Task: estimate the r2SCAN result for strontium aluminum lead oxide (SrAl2PbO6) in I-42m (remark: doubtful: the gap is so narrow that the bands may be inverted).
Answer: hole mass (harmonic mean over directions) 1.445 m_e

Q: What does PBE+D4 give for cinnabar (HgS) in P3221?
A: The hole mass (harmonic mean over directions) is 1.051 m_e.